Calculated properties

## gaseous SbS, name: antimony monosulfide
B2GP-PLYP-D3(BJ)//ωB97X-D3(BJ) results
remark: not checked against measurements
vertical ionization energy: 7.56 eV
adiabatic ionization energy: 7.61 eV
vertical electron affinity: 1.52 eV
adiabatic electron affinity: 1.70 eV

## the reaction AlBr* → Al* + Br* on Al/Sc-terminated Al3Sc(111)
rev-vdW-DF2 results
remark: this method missed its lab check
activation barrier from the adsorbed reactant: 0.13 eV
energy of the transition state relative to the gas-phase reactant: -1.90 eV

## Ti(OiPr)4 adsorbed on Mo(110), with half a layer of O in threefold hollows (2×1), coverage 0.55 per nm², reacted: split into TiC9H21O3 (on Mo and O) and C3H7O (on Mo), 1 Ti-O bond opened
vdW-DF2 results
remark: not checked against measurements; other products may be lower
reactive adsorption energy from the gas (negative if exothermic): -2.64 eV

## reduced-density amorphous InGaZnO4 (ρ = 4.75 g cm⁻³), O atom (bonded to 2 In and 1 Ga at 1.86 to 2.14 Å), quenched sample no. 7, free of defects
r²SCAN results
remark: such values missed their lab check; a learned potential made the glass
quadrupole coupling C_Q of ¹⁷O: 4.59 MHz
field-gradient asymmetry η: 0.45